Zr2CrGe2C (R-3m)
functional: r²SCAN
mass density: 6.61 g/cm3
energy above the lowest-energy combination of other phases: 90 meV/atom
energy of cohesion: 5.61 eV/atom
DOS at EF: 0.34 per eV per atom

WFe4B2P (I4/mcm), u: 6.6, double counting: fixed, bands: pbesol, kelvin: 600
functional: PBEsol+DMFT at 600 K with U = 6.6 eV, no U on the anions and a fixed double counting
relative DMFT spectral weight of the magnetic ions at the poorer gap edge (taken as 0 for no gap or a gap set by a wide band): 0.00 %

monoclinic RbTiTe₂ (No. 15)
functional: r²SCAN
remark: the magnetic order is undecided
maximum local moment m_max: 0.90 Bohr magnetons
magnetization: 0.07 T
energy gain of the FM state over the most stable alternative spin configuration: 0.0 meV per magnetic atom

Hf3SiO8 (I-42m)
functional: HSE06
calculated direct band gap: 6.57 eV

rhombohedral MoO (No. 166)
functional: r²SCAN
volume: 13.0 Å3/atom

triclinic Ni₂TiO₅ (No. 2)
functional: r2SCAN+U
maximum local moment m_max: 1.65 Bohr magnetons
magnetization: 0.00 T
energy gain of the FM state over the most stable alternative spin configuration: -6.4 meV per magnetic atom

monoclinic Cu₅GaO₃S (No. 7)
functional: r2SCAN+rVV10
ΔEf: -0.79 eV/atom

monoclinic Co₃In (No. 11)
functional: r²SCAN
mass density: 8.42 g/cm3
energy above the lowest-energy combination of other phases: 123 meV/atom
energy of cohesion: 4.03 eV/atom
DOS at EF: 0.74 per eV per atom